Relaxed structures from a DFT study of these cases:
- tris(cyclopentadienyl)lanthanum adsorbed on a full inhibitor layer of aniline (bound by aniline → C6H6N* + ½ H2; 2.7 per nm²) on bare W(110)
- the reaction LaCp3 → C15H14La* + H* (by C-H scission; LaCp3 = tris(cyclopentadienyl)lanthanum) at a full inhibitor layer of aniline (bound by aniline → C6H6N* + ½ H2; 2.7 per nm²) on bare W(110)
- the reaction [C6H5N]H* + LaCp3 → [C6H5N]La(C5H5)2* + CpH (LaCp3 = tris(cyclopentadienyl)lanthanum) at a full inhibitor layer of aniline (bound by aniline → C6H6N* + ½ H2; 2.7 per nm²) on bare W(110)
- tris(cyclopentadienyl)lanthanum adsorbed on a full inhibitor layer of aniline (bound by aniline → C6H6N* + ½ H2; 2.7 per nm²), less one molecule per cell, on bare W(110)
- the reaction LaCp3 → C15H14La* + H* (by C-H scission; LaCp3 = tris(cyclopentadienyl)lanthanum) at a full inhibitor layer of aniline (bound by aniline → C6H6N* + ½ H2; 2.7 per nm²), less one molecule per cell, on bare W(110)

They can include metastable forms and reference structures, such as a clean host or a free molecule. Learned potentials proposed many of the starting structures, and made any amorphous part.

A slab (C39H39LaN4W84), relaxed in r2SCAN+rVV10 with the first 42 atoms held:
167
Lattice="12.9382 0 0 -5.9863 11.47 0 0 0 30" pbc="T T F"
W 3.862 0.273 6
W 11.586 0.819 6
W 6.373 1.365 6
W 1.159 1.912 6
W 8.883 2.458 6
W 3.669 3.004 6
W -1.545 3.55 6
W 6.179 4.096 6
W 0.965 4.643 6
W 8.69 5.189 6
W 3.476 5.735 6
W -1.738 6.281 6
W 5.986 6.827 6
W 0.772 7.374 6
W 8.497 7.92 6
W 3.283 8.466 6
W -1.931 9.012 6
W 5.793 9.558 6
W 0.579 10.104 6
W -4.635 10.651 6
W 3.09 11.197 6
W 0 0 8.235
W 7.724 0.546 8.235
W 2.51 1.092 8.235
W 10.235 1.639 8.235
W 5.021 2.185 8.235
W -0.193 2.731 8.235
W 7.531 3.277 8.235
W 2.317 3.823 8.235
W 10.042 4.37 8.235
W 4.828 4.916 8.235
W -0.386 5.462 8.235
W 7.338 6.008 8.235
W 2.124 6.554 8.235
W -3.09 7.101 8.235
W 4.635 7.647 8.235
W -0.579 8.193 8.235
W 7.145 8.739 8.235
W 1.931 9.285 8.235
W -3.283 9.832 8.235
W 4.441 10.378 8.235
W -0.772 10.924 8.235
W -1.54 3.555 10.442
W 6.188 4.069 10.441
W 8.71 5.202 10.45
W 0.766 7.4 10.431
W 3.282 8.457 10.45
W 0.593 10.113 10.437
W 3.096 11.177 10.445
W 3.876 0.289 10.454
W 11.586 0.84 10.455
W 6.357 1.35 10.471
W 1.158 1.916 10.526
W 8.886 2.452 10.467
W 3.661 3.009 10.524
W 0.973 4.645 10.496
W 3.468 5.739 10.5
W -1.749 6.285 10.47
W 5.992 6.823 10.466
W 8.491 7.921 10.483
W -1.94 9.015 10.47
W 5.8 9.558 10.519
W -4.638 10.648 10.5
W 10.262 1.703 12.57
W 7.554 3.288 12.551
W -0.382 5.508 12.567
W 7.308 6.027 12.616
W -0.615 8.214 12.601
W -3.3 9.774 12.612
W 4.387 10.429 12.601
W 7.795 0.566 12.716
W 2.598 1.047 12.68
W -0.172 2.766 12.685
W 10.02 4.387 12.66
W 4.913 4.825 12.686
W 2.069 6.562 12.656
W -3.037 7.099 12.717
W 4.591 7.66 12.702
W 1.91 9.282 12.681
W -0.738 10.916 12.657
W 12.769 0 12.823
W 5.088 2.142 12.832
W 7.073 8.708 12.75
W 2.288 3.899 12.855
N 2.664 5.566 14.409
N 1.005 3.12 14.458
N -2.952 5.669 14.459
C -3.866 11.014 14.543
C 4.029 6.017 14.572
C 0.006 9.581 14.577
C -5.227 10.385 14.606
C 0.989 1.723 14.702
C 6.422 5.412 14.706
C 6.176 0.588 14.809
C 2.237 0.99 14.792
C 5.023 4.98 14.82
C 6.804 6.823 14.802
C 1.445 9.398 14.826
C 2.237 10.607 14.773
C -0.628 10.878 14.81
C 7.625 0.473 14.89
H 9.089 5.467 14.891
C 4.335 7.397 14.887
C 5.714 7.806 14.857
H -0.632 8.756 14.921
C -0.275 1.109 14.994
N 5.504 1.813 14.994
H -0.646 6.979 14.989
H 7.749 9.355 14.972
H -3.107 10.405 15.043
C 6.57 11.171 15.056
H 6.205 2.529 15.19
H 0.611 3.682 15.212
H 7.13 4.722 15.156
H 3.26 10.541 15.151
H 11.832 1.742 15.288
H 2.132 5.497 15.276
H 3.029 1.367 15.43
C -1.96 5.358 15.436
H 7.683 7.039 15.405
H 3.595 8.027 15.362
H 5.912 8.731 15.382
H -1.548 10.947 15.369
H 8.168 1.219 15.453
H 4.762 4.159 15.475
H 1.747 8.589 15.485
H 5.708 10.707 15.517
C -0.797 6.11 15.61
H 2.829 3.415 16.022
H 7.866 3.148 16.155
H 9.883 3.665 16.176
C -2.166 4.27 16.298
C 0.111 5.806 16.629
H 0.971 6.451 16.783
C 2.913 3.369 17.097
C 7.628 3.157 17.21
H 0.399 10.233 17.195
C -1.263 3.969 17.304
H -2.304 10.301 17.252
C -0.113 4.739 17.485
H 6.541 5.084 17.463
H 1.807 1.5 17.603
H 4.086 5.199 17.575
H 8.544 1.253 17.92
C 2.374 2.361 17.93
C 6.943 4.181 17.898
C 3.572 4.311 17.915
La 5.164 1.916 18.003
H -1.464 3.131 17.962
C -1.635 10.637 18.032
C -0.216 10.588 18.009
C 8.009 2.166 18.141
H 0.59 4.51 18.275
C 2.708 2.681 19.263
C 6.894 3.818 19.26
C 3.454 3.88 19.254
C -2.034 11.134 19.285
C 0.248 11.054 19.251
C 7.553 2.579 19.411
H 1.282 11.128 19.552
H -3.053 11.272 19.613
C -0.871 11.419 20.035
H 2.438 2.116 20.142
H 3.842 4.39 20.124
H 6.449 4.4 20.054
H 7.689 2.045 20.34
H 5.143 0.333 21.046

A slab (C39H39LaN4W84), relaxed in r2SCAN+rVV10 with the first 42 atoms held:
167
Lattice="12.9382 0 0 -5.9863 11.47 0 0 0 30" pbc="T T F"
W 3.862 0.273 6
W 11.586 0.819 6
W 6.373 1.365 6
W 1.159 1.912 6
W 8.883 2.458 6
W 3.669 3.004 6
W -1.545 3.55 6
W 6.179 4.096 6
W 0.965 4.643 6
W 8.69 5.189 6
W 3.476 5.735 6
W -1.738 6.281 6
W 5.986 6.827 6
W 0.772 7.374 6
W 8.497 7.92 6
W 3.283 8.466 6
W -1.931 9.012 6
W 5.793 9.558 6
W 0.579 10.104 6
W -4.635 10.651 6
W 3.09 11.197 6
W 0 0 8.235
W 7.724 0.546 8.235
W 2.51 1.092 8.235
W 10.235 1.639 8.235
W 5.021 2.185 8.235
W -0.193 2.731 8.235
W 7.531 3.277 8.235
W 2.317 3.823 8.235
W 10.042 4.37 8.235
W 4.828 4.916 8.235
W -0.386 5.462 8.235
W 7.338 6.008 8.235
W 2.124 6.554 8.235
W -3.09 7.101 8.235
W 4.635 7.647 8.235
W -0.579 8.193 8.235
W 7.145 8.739 8.235
W 1.931 9.285 8.235
W -3.283 9.832 8.235
W 4.441 10.378 8.235
W -0.772 10.924 8.235
W -1.547 3.553 10.44
W 6.191 4.069 10.443
W 0.766 7.402 10.435
W 0.591 10.111 10.435
W 3.099 11.175 10.448
W 3.877 0.289 10.454
W 11.587 0.84 10.458
W 6.359 1.351 10.472
W 1.158 1.915 10.527
W 8.887 2.455 10.47
W 3.661 3.006 10.523
W 0.972 4.645 10.495
W 8.705 5.2 10.454
W 3.465 5.74 10.498
W -1.749 6.282 10.467
W 5.988 6.822 10.464
W 8.491 7.922 10.479
W 3.282 8.455 10.451
W -1.936 9.016 10.464
W 5.799 9.558 10.517
W -4.637 10.653 10.494
W 10.262 1.708 12.574
W 7.555 3.3 12.561
W -0.388 5.508 12.559
W 7.301 6.038 12.629
W -0.611 8.187 12.613
W -3.292 9.778 12.605
W 4.39 10.428 12.607
W 7.8 0.572 12.708
W 2.612 1.039 12.695
W -0.181 2.776 12.681
W 10.026 4.397 12.684
W 4.902 4.816 12.666
W 2.066 6.556 12.671
W -3.058 7.114 12.698
W 4.603 7.65 12.709
W 7.073 8.735 12.713
W 1.914 9.276 12.687
W -0.726 10.907 12.652
W 12.781 0.019 12.826
W 5.09 2.125 12.83
W 2.279 3.891 12.858
N 1.017 3.072 14.442
N 2.637 5.557 14.429
N 9.933 5.728 14.431
C 0.093 9.542 14.542
C -3.822 10.981 14.549
C 4.013 5.977 14.583
C -5.187 10.349 14.588
C 1.009 1.672 14.69
C 6.383 5.289 14.721
C 6.211 0.551 14.806
C 2.269 0.958 14.807
C 4.974 4.909 14.805
C 6.812 6.672 14.823
C 5.761 7.703 14.844
C 1.526 9.385 14.826
C 2.299 10.606 14.756
C -0.579 10.826 14.794
C 7.66 0.46 14.882
H 9.028 5.585 14.872
C 4.365 7.349 14.89
H -0.503 8.663 14.852
H 7.786 9.31 14.93
C -0.244 1.051 15.019
N 5.546 1.783 14.998
H 7.07 4.555 15.131
H -3.067 10.379 15.063
H 3.327 10.56 15.128
C 6.611 11.117 15.066
H 6.269 2.487 15.172
H 0.658 3.644 15.203
H 11.854 1.667 15.319
H 2.098 5.547 15.295
H 8.187 1.219 15.445
H 4.681 4.061 15.408
H 7.689 6.872 15.436
H 3.655 7.999 15.383
H 5.997 8.62 15.368
H -1.488 10.863 15.373
H 3.036 1.339 15.475
H -1.548 3.792 15.465
C -2.046 5.858 15.494
H 1.828 8.578 15.486
H 5.755 10.634 15.519
H -2.456 7.931 15.829
C -1.337 4.743 15.941
H 8.18 3.233 16.145
H 2.816 3.444 16.072
C -1.866 7.076 16.151
C -0.419 4.856 16.984
C 2.975 3.444 17.14
H 0.467 10.356 17.139
C 7.862 3.237 17.182
C -0.944 7.194 17.186
H 0.116 3.983 17.345
H -2.241 10.488 17.269
H 6.785 5.181 17.394
H 4.179 5.29 17.47
C -0.204 6.088 17.592
H -0.811 8.151 17.679
H 1.921 1.589 17.786
C 7.16 4.272 17.842
H 8.727 1.33 17.937
C 3.689 4.416 17.876
La 5.314 2.043 17.977
C 2.499 2.467 18.044
C -0.121 10.714 17.972
C -1.54 10.79 18.035
C 8.186 2.245 18.133
H 0.517 6.175 18.397
C 7.061 3.92 19.204
C 3.66 4.035 19.234
C 0.386 11.157 19.205
C 2.924 2.836 19.339
C -1.893 11.28 19.303
C 7.693 2.671 19.384
H 1.429 11.211 19.477
H -2.899 11.437 19.661
C 5.282 0.068 20.021
H 6.602 4.515 19.98
H 4.101 4.58 20.056
H 7.792 2.14 20.32
H 2.714 2.305 20.255
H 5.345 0.443 21.034

A slab (C24H24N4W84), relaxed in r2SCAN+rVV10 with the first 42 atoms held:
136
Lattice="12.9382 0 0 -5.9863 11.47 0 0 0 25" pbc="T T F"
W 3.862 0.273 6
W 11.586 0.819 6
W 6.373 1.365 6
W 1.159 1.912 6
W 8.883 2.458 6
W 3.669 3.004 6
W -1.545 3.55 6
W 6.179 4.096 6
W 0.965 4.643 6
W 8.69 5.189 6
W 3.476 5.735 6
W -1.738 6.281 6
W 5.986 6.827 6
W 0.772 7.374 6
W 8.497 7.92 6
W 3.283 8.466 6
W -1.931 9.012 6
W 5.793 9.558 6
W 0.579 10.104 6
W -4.635 10.651 6
W 3.09 11.197 6
W 0 0 8.235
W 7.724 0.546 8.235
W 2.51 1.092 8.235
W 10.235 1.639 8.235
W 5.021 2.185 8.235
W -0.193 2.731 8.235
W 7.531 3.277 8.235
W 2.317 3.823 8.235
W 10.042 4.37 8.235
W 4.828 4.916 8.235
W -0.386 5.462 8.235
W 7.338 6.008 8.235
W 2.124 6.554 8.235
W -3.09 7.101 8.235
W 4.635 7.647 8.235
W -0.579 8.193 8.235
W 7.145 8.739 8.235
W 1.931 9.285 8.235
W -3.283 9.832 8.235
W 4.441 10.378 8.235
W -0.772 10.924 8.235
W 3.872 0.272 10.443
W 0.759 7.405 10.435
W 3.287 8.451 10.445
W 0.591 10.108 10.43
W 3.116 11.17 10.42
W 11.592 0.84 10.466
W 6.352 1.364 10.463
W 1.154 1.915 10.526
W 8.891 2.465 10.484
W 3.638 3.012 10.482
W -1.555 3.551 10.452
W 6.201 4.076 10.462
W 0.963 4.648 10.495
W 8.693 5.183 10.481
W 3.46 5.744 10.487
W -1.754 6.288 10.476
W 5.994 6.819 10.463
W 8.492 7.92 10.49
W -1.93 9.023 10.479
W 5.808 9.554 10.517
W -4.631 10.655 10.503
W 7.855 0.535 12.586
W 10.262 1.718 12.61
W 4.845 4.861 12.639
W -0.391 5.521 12.551
W -0.604 8.228 12.64
W -3.28 9.798 12.634
W 4.407 10.418 12.583
W 2.638 1.054 12.703
W 5.037 2.154 12.655
W -0.182 2.78 12.681
W 7.514 3.278 12.719
W 9.993 4.373 12.698
W 7.291 5.999 12.66
W 2.063 6.564 12.671
W -3.052 7.123 12.697
W 4.616 7.627 12.715
W 7.095 8.737 12.699
W 1.927 9.242 12.672
W -0.682 10.929 12.698
W 12.799 0.018 12.835
W 2.277 3.899 12.853
N 6.276 2.127 14.371
N 1.025 3.082 14.442
N 2.651 5.567 14.429
N 9.94 5.734 14.428
C 6.627 0.726 14.548
C 4.028 5.982 14.591
C -5.076 10.353 14.621
C -3.72 11.014 14.584
C 8.048 0.47 14.744
C 1.035 1.679 14.674
C 0.131 9.775 14.699
C 2.493 10.538 14.66
C 2.317 1.005 14.819
C 4.97 4.903 14.824
C 6.387 5.25 14.848
C 5.804 7.68 14.82
C 1.559 9.446 14.836
C -0.362 11.155 14.827
H 9.031 5.612 14.865
C 6.824 6.617 14.874
C 4.393 7.359 14.881
C -0.198 1.034 15.03
H 7.9 9.317 14.969
H 3.523 10.362 15.003
H -0.535 9.005 15.098
H -2.938 10.467 15.119
C 6.703 11.099 15.087
H 6.042 2.61 15.238
H 0.68 3.648 15.211
H 8.645 1.191 15.294
H 11.89 1.631 15.34
H 7.058 4.519 15.291
H 2.104 5.562 15.289
H 6.063 8.603 15.323
H 4.61 4.041 15.377
H 7.719 6.845 15.449
H 3.701 8.012 15.398
H 3.019 1.416 15.541
H -1.434 3.877 15.453
C -2.046 5.911 15.482
H 1.817 8.608 15.476
H 5.86 10.595 15.54
H -1.206 11.383 15.472
H -2.542 7.968 15.785
C -1.276 4.838 15.931
C -1.921 7.144 16.126
C -0.363 5.009 16.97
C -1.006 7.315 17.156
H 0.212 4.16 17.331
C -0.209 6.252 17.572
H -0.908 8.285 17.631
H 0.506 6.387 18.375

A slab (C24H24N4W84), relaxed in r2SCAN+rVV10 with the first 42 atoms held:
136
Lattice="12.9382 0 0 -5.9863 11.47 0 0 0 25" pbc="T T F"
W 3.862 0.273 6
W 11.586 0.819 6
W 6.373 1.365 6
W 1.159 1.912 6
W 8.883 2.458 6
W 3.669 3.004 6
W -1.545 3.55 6
W 6.179 4.096 6
W 0.965 4.643 6
W 8.69 5.189 6
W 3.476 5.735 6
W -1.738 6.281 6
W 5.986 6.827 6
W 0.772 7.374 6
W 8.497 7.92 6
W 3.283 8.466 6
W -1.931 9.012 6
W 5.793 9.558 6
W 0.579 10.104 6
W -4.635 10.651 6
W 3.09 11.197 6
W 0 0 8.235
W 7.724 0.546 8.235
W 2.51 1.092 8.235
W 10.235 1.639 8.235
W 5.021 2.185 8.235
W -0.193 2.731 8.235
W 7.531 3.277 8.235
W 2.317 3.823 8.235
W 10.042 4.37 8.235
W 4.828 4.916 8.235
W -0.386 5.462 8.235
W 7.338 6.008 8.235
W 2.124 6.554 8.235
W -3.09 7.101 8.235
W 4.635 7.647 8.235
W -0.579 8.193 8.235
W 7.145 8.739 8.235
W 1.931 9.285 8.235
W -3.283 9.832 8.235
W 4.441 10.378 8.235
W -0.772 10.924 8.235
W 3.871 0.272 10.445
W 0.76 7.403 10.433
W 3.288 8.452 10.444
W 0.59 10.108 10.432
W 3.114 11.17 10.418
W 11.591 0.839 10.461
W 6.351 1.363 10.464
W 1.153 1.915 10.527
W 8.889 2.463 10.479
W 3.637 3.012 10.481
W -1.551 3.552 10.452
W 6.199 4.077 10.46
W 0.963 4.647 10.494
W 8.696 5.185 10.479
W 3.461 5.744 10.485
W -1.754 6.291 10.48
W 5.996 6.819 10.462
W 8.493 7.92 10.495
W -1.934 9.022 10.486
W 5.809 9.553 10.517
W -4.628 10.653 10.506
W 7.851 0.532 12.585
W 10.258 1.713 12.603
W 4.846 4.865 12.634
W -0.388 5.516 12.555
W -0.603 8.245 12.63
W -3.283 9.801 12.645
W 4.406 10.415 12.579
W 2.63 1.066 12.701
W 5.032 2.158 12.653
W -0.179 2.77 12.684
W 7.511 3.28 12.714
W 9.989 4.367 12.674
W 7.299 5.994 12.656
W 2.07 6.566 12.657
W -3.035 7.108 12.724
W 4.623 7.629 12.715
W 7.099 8.735 12.705
W 1.925 9.243 12.672
W -0.688 10.932 12.704
W 12.789 0.012 12.827
W 2.276 3.903 12.856
N 6.292 2.152 14.363
N 2.675 5.565 14.411
C 6.631 0.752 14.549
N 0.998 3.127 14.462
N 9.95 5.698 14.464
C 4.05 5.985 14.582
C -5.1 10.385 14.629
C -3.748 11.052 14.588
C 8.047 0.476 14.745
C 1.006 1.726 14.69
C 2.467 10.535 14.675
C 2.284 1.044 14.818
C 4.998 4.912 14.819
C 5.813 7.695 14.821
C 1.513 9.463 14.85
C 0.087 9.816 14.758
C -0.37 11.202 14.845
C 6.413 5.27 14.852
H 9.046 5.465 14.861
C 6.839 6.64 14.877
C 4.403 7.364 14.879
C -0.231 1.076 15.011
H 7.881 9.356 14.993
H 3.49 10.341 15.022
H -0.717 7.035 15.055
H -2.965 10.506 15.123
C 6.671 11.137 15.072
H 6.044 2.638 15.225
H 0.596 3.68 15.216
H -0.6 9.09 15.196
H 8.657 1.189 15.293
H 11.858 1.679 15.313
H 7.084 4.544 15.306
H 2.137 5.502 15.274
H 6.063 8.621 15.325
H 4.639 4.053 15.38
C -2.018 5.379 15.443
H 7.746 6.874 15.428
H 3.705 8.009 15.399
H 2.993 1.457 15.531
H 1.778 8.616 15.476
H 5.829 10.637 15.531
H -1.225 11.462 15.461
C -0.859 6.136 15.643
H 9.813 3.671 16.128
C 10.708 4.268 16.28
C 0.062 5.782 16.63
H 0.924 6.42 16.798
C -1.307 3.914 17.248
C -0.144 4.666 17.43
H -1.489 3.041 17.866
H 0.573 4.395 18.195

A slab (C39H39LaN4W84), relaxed in r2SCAN+rVV10 with the first 42 atoms held:
167
Lattice="12.9382 0 0 -5.9863 11.47 0 0 0 30" pbc="T T F"
W 3.862 0.273 6
W 11.586 0.819 6
W 6.373 1.365 6
W 1.159 1.912 6
W 8.883 2.458 6
W 3.669 3.004 6
W -1.545 3.55 6
W 6.179 4.096 6
W 0.965 4.643 6
W 8.69 5.189 6
W 3.476 5.735 6
W -1.738 6.281 6
W 5.986 6.827 6
W 0.772 7.374 6
W 8.497 7.92 6
W 3.283 8.466 6
W -1.931 9.012 6
W 5.793 9.558 6
W 0.579 10.104 6
W -4.635 10.651 6
W 3.09 11.197 6
W 0 0 8.235
W 7.724 0.546 8.235
W 2.51 1.092 8.235
W 10.235 1.639 8.235
W 5.021 2.185 8.235
W -0.193 2.731 8.235
W 7.531 3.277 8.235
W 2.317 3.823 8.235
W 10.042 4.37 8.235
W 4.828 4.916 8.235
W -0.386 5.462 8.235
W 7.338 6.008 8.235
W 2.124 6.554 8.235
W -3.09 7.101 8.235
W 4.635 7.647 8.235
W -0.579 8.193 8.235
W 7.145 8.739 8.235
W 1.931 9.285 8.235
W -3.283 9.832 8.235
W 4.441 10.378 8.235
W -0.772 10.924 8.235
W 3.876 0.272 10.44
W 3.284 8.449 10.442
W 3.117 11.161 10.414
W 11.596 0.842 10.466
W 6.36 1.361 10.455
W 1.153 1.921 10.531
W 8.897 2.473 10.483
W 3.646 3.008 10.481
W -1.546 3.569 10.463
W 6.205 4.085 10.468
W 0.975 4.634 10.483
W 8.693 5.186 10.486
W 3.462 5.742 10.478
W -1.76 6.287 10.479
W 5.986 6.819 10.458
W 0.75 7.395 10.456
W 8.466 7.918 10.454
W -1.923 9.021 10.487
W 5.802 9.553 10.505
W 0.58 10.089 10.451
W -4.627 10.662 10.493
W 7.854 0.519 12.564
W 10.273 1.68 12.585
W 5.041 2.149 12.645
W 4.836 4.857 12.634
W -0.45 5.514 12.578
W 2.098 6.567 12.623
W -3.115 7.156 12.645
W -3.276 9.838 12.609
W 4.41 10.399 12.581
W 2.647 1.07 12.709
W -0.185 2.779 12.702
W 7.495 3.248 12.682
W 7.292 6.023 12.725
W 4.626 7.617 12.719
W 7.102 8.761 12.657
W 1.923 9.233 12.688
W -0.675 10.927 12.719
W 12.82 0.023 12.817
W 2.279 3.898 12.839
W 10.019 4.314 12.802
W -0.616 8.212 12.782
H 8.915 5.88 13.622
N 6.33 2.171 14.351
N 1.063 3.056 14.443
H -0.974 5.526 14.426
N 2.61 5.58 14.41
C 6.694 0.784 14.548
C -2.126 7.421 14.541
C 3.988 5.977 14.586
C -5.001 10.316 14.603
C 2.548 10.579 14.624
C -3.655 11.001 14.578
C 8.119 0.522 14.715
C 1.082 1.644 14.658
C -0.877 6.659 14.686
C 2.364 0.986 14.83
C 4.899 4.87 14.814
C 0.179 9.852 14.775
C -0.295 11.231 14.847
N 9.598 4.22 14.913
C 6.318 5.19 14.864
C 6.797 6.535 14.945
C 4.396 7.337 14.903
C 5.809 7.615 14.884
H 7.974 9.271 14.929
C 1.603 9.507 14.855
H 3.586 10.398 14.949
C -0.151 0.98 14.998
H 8.647 4.547 15.019
H -2.856 10.464 15.092
C 6.771 11.046 15.061
H 6.04 2.648 15.206
H 8.735 1.232 15.263
H 11.929 1.552 15.313
H 0.861 3.615 15.269
H 6.938 4.419 15.306
H 2.046 5.618 15.259
H -0.475 9.145 15.266
H 4.511 4.016 15.364
H 3.706 8.022 15.377
H 6.096 8.549 15.351
H 4.846 0.007 15.485
H 7.714 6.724 15.496
H 1.866 8.668 15.493
H 5.93 10.531 15.504
H 3.062 1.403 15.552
H -0.871 3.742 15.581
C -2.339 8.046 15.792
C -0.385 6.849 16.031
H -3.145 8.722 16.042
C 10.011 3.748 16.105
C -1.556 3.515 16.383
H 0.556 6.502 16.436
C -1.291 7.713 16.678
H 8.043 3.667 17.005
C 9.099 3.486 17.166
C -1.14 2.953 17.58
H 8.413 7.945 17.586
H -1.125 8.201 17.638
H -0.087 2.744 17.73
H 1.424 4.941 18.197
H 7.43 5.557 18.235
C 9.528 2.961 18.373
La -1.999 5.7 18.496
C 8.625 7.403 18.495
C 10.882 2.687 18.605
H 0.943 7.55 18.593
C 8.116 6.137 18.833
C 0.818 5.363 18.988
H 8.798 2.756 19.147
C 0.569 6.738 19.2
H 11.203 2.247 19.539
C -3.493 7.847 19.558
H -2.973 8.794 19.607
C 0.181 4.644 20.02
C 8.615 5.793 20.114
H 0.214 3.575 20.163
C -0.236 6.865 20.348
C -3.52 6.86 20.566
H 8.378 4.898 20.673
H -0.591 7.792 20.774
C -0.485 5.567 20.853
H -3.016 6.913 21.519
H -1.049 5.325 21.742

A slab (C39H39LaN4W84), relaxed in r2SCAN+rVV10 with the first 42 atoms held:
167
Lattice="12.9382 0 0 -5.9863 11.47 0 0 0 30" pbc="T T F"
W 3.862 0.273 6
W 11.586 0.819 6
W 6.373 1.365 6
W 1.159 1.912 6
W 8.883 2.458 6
W 3.669 3.004 6
W -1.545 3.55 6
W 6.179 4.096 6
W 0.965 4.643 6
W 8.69 5.189 6
W 3.476 5.735 6
W -1.738 6.281 6
W 5.986 6.827 6
W 0.772 7.374 6
W 8.497 7.92 6
W 3.283 8.466 6
W -1.931 9.012 6
W 5.793 9.558 6
W 0.579 10.104 6
W -4.635 10.651 6
W 3.09 11.197 6
W 0 0 8.235
W 7.724 0.546 8.235
W 2.51 1.092 8.235
W 10.235 1.639 8.235
W 5.021 2.185 8.235
W -0.193 2.731 8.235
W 7.531 3.277 8.235
W 2.317 3.823 8.235
W 10.042 4.37 8.235
W 4.828 4.916 8.235
W -0.386 5.462 8.235
W 7.338 6.008 8.235
W 2.124 6.554 8.235
W -3.09 7.101 8.235
W 4.635 7.647 8.235
W -0.579 8.193 8.235
W 7.145 8.739 8.235
W 1.931 9.285 8.235
W -3.283 9.832 8.235
W 4.441 10.378 8.235
W -0.772 10.924 8.235
W 3.877 0.272 10.44
W 3.285 8.449 10.442
W 3.118 11.162 10.414
W 11.595 0.843 10.465
W 6.36 1.36 10.455
W 1.152 1.92 10.531
W 8.897 2.475 10.484
W 3.647 3.007 10.481
W -1.546 3.569 10.464
W 6.205 4.085 10.468
W 0.976 4.633 10.48
W 8.695 5.187 10.486
W 3.462 5.741 10.478
W -1.76 6.288 10.479
W 5.985 6.819 10.457
W 0.75 7.395 10.457
W 8.466 7.919 10.452
W -1.923 9.022 10.486
W 5.801 9.554 10.505
W 0.581 10.089 10.452
W -4.627 10.662 10.493
W 7.856 0.518 12.566
W 10.274 1.682 12.587
W 5.041 2.148 12.644
W 4.837 4.854 12.634
W -0.45 5.515 12.576
W 2.099 6.565 12.623
W -3.115 7.162 12.646
W -3.275 9.837 12.61
W 4.409 10.401 12.58
W 2.647 1.068 12.711
W -0.185 2.782 12.701
W 7.497 3.25 12.683
W 7.291 6.021 12.716
W 4.626 7.616 12.718
W 7.1 8.764 12.656
W 1.925 9.231 12.687
W -0.675 10.927 12.719
W 12.821 0.025 12.817
W 2.281 3.894 12.835
W 10.019 4.315 12.814
W -0.614 8.213 12.785
H 8.906 5.89 13.614
N 6.332 2.173 14.349
N 1.067 3.051 14.439
H -0.978 5.533 14.416
N 2.615 5.572 14.406
C 6.693 0.785 14.547
C 3.993 5.972 14.584
C -2.142 7.412 14.555
C -5 10.314 14.603
C 2.54 10.575 14.631
C -3.652 10.995 14.582
C 8.114 0.519 14.72
C 1.085 1.639 14.658
C -0.871 6.673 14.66
C 2.366 0.98 14.833
C 4.907 4.869 14.815
C 0.168 9.856 14.776
C -0.3 11.236 14.845
N 9.621 4.276 14.935
C 6.326 5.192 14.856
C 6.799 6.54 14.931
C 4.395 7.334 14.901
C 5.807 7.618 14.878
H 7.973 9.269 14.929
C 1.592 9.506 14.855
C -0.149 0.978 15.001
H 8.686 4.64 15.046
H 3.577 10.391 14.955
H -2.858 10.452 15.099
C 6.772 11.044 15.062
H 6.046 2.649 15.205
H 8.733 1.231 15.263
H 11.932 1.551 15.314
H 0.868 3.612 15.265
H 6.954 4.421 15.287
H 2.054 5.595 15.257
H 6.094 8.551 15.347
H -0.491 9.153 15.265
H 4.525 4.015 15.368
H 3.703 8.017 15.377
H 4.839 0.018 15.479
H 7.725 6.737 15.461
H 1.852 8.665 15.49
H 5.929 10.529 15.501
H 3.064 1.398 15.553
H -0.857 3.728 15.567
C -2.339 8.016 15.82
C -0.348 6.863 15.993
C 10.04 3.834 16.134
H -3.162 8.659 16.105
C -1.533 3.541 16.388
H 0.607 6.526 16.37
C -1.251 7.701 16.671
H 8.103 3.926 17.106
C 9.147 3.656 17.229
C -1.116 2.969 17.577
H 7.977 6.989 17.604
H -1.057 8.194 17.625
H -0.07 2.713 17.707
H 1.469 4.745 18.142
C 9.576 3.097 18.423
H 1.205 7.405 18.388
C 10.916 2.743 18.621
La -1.866 5.742 18.556
C 8.491 6.951 18.555
H -3.309 8.866 18.588
C 0.939 5.261 18.932
C 0.805 6.661 19.062
C -3.576 7.938 19.075
H 8.858 2.934 19.218
H 7.756 5.051 19.433
H 11.233 2.28 19.545
C 8.381 5.927 19.514
C 0.303 4.661 20.04
C 0.074 6.924 20.235
H 0.261 3.603 20.252
C -3.146 7.515 20.347
C 9.201 6.26 20.615
H -0.174 7.903 20.617
C -0.244 5.686 20.841
H -2.492 8.06 21.011
H 9.315 5.684 21.523
H -0.78 5.551 21.769
